Calculated properties

Compound & Case & Functional & Remark & Segregation energy from the sixth atomic layer to the top atomic layer (negative if favourable) [eV] & Segregation energy from the sixth atomic layer to the second atomic layer (negative if favourable) [eV] & Segregation energy from the sixth atomic layer to the third atomic layer (negative if favourable) [eV] & Segregation energy from the sixth atomic layer to the fourth atomic layer (negative if favourable) [eV] \\
\hline
clean InSb(110) & neutral S atom on Sb's site, 1.80 nm² cell & rev-vdW-DF2//r2SCAN+rVV10 & r2SCAN+rVV10 missed its lab check & -0.38 & -0.12 & 0.04 & -0.05 \\
clean AlAs(110) & neutral Bi atom on As's site, 1.36 nm² cell & rev-vdW-DF2//r2SCAN+rVV10 & r2SCAN+rVV10 missed its lab check & -0.88 & -0.14 & -0.14 & -0.02 \\
clean (110) surface of InAs & neutral Ge atom on In's site, 1.57 nm² supercell & rev-vdW-DF2//r2SCAN+rVV10 & r2SCAN+rVV10 missed its lab check & -0.26 & -0.06 & -0.07 & -0.01 \\
clean (110) surface of InP & neutral C atom on P's site, 1.47 nm² supercell & RPBE//r2SCAN+rVV10 & r2SCAN+rVV10 missed its lab check & 0.04 & -0.07 & 0.11 & -0.02 \\
clean InP(110) & neutral B atom on In's site, 1.47 nm² cell & RPBE//r2SCAN+rVV10 & r2SCAN+rVV10 missed its lab check & -0.45 & -0.30 & -0.13 & -0.05 \\
clean (110) surface of GaP & neutral Be atom on Ga's site, 1.25 nm² supercell & rev-vdW-DF2//r2SCAN+rVV10 & r2SCAN+rVV10 missed its lab check & 0.22 & 0.14 & 0.00 & -0.01 \\